Simulation summary

We ran r²SCAN+rVV10//rev-vdW-DF2 on *CH3CH(CH3)CH2C(CH3)CH3 → *CH3CH(CH3)CHC(CH3)CH3 + *H over Ru(10-11) (remark: the same calculation in rev-vdW-DF2 missed its lab check) and found that its activation energy from the adsorbed reactant is 0.01 eV.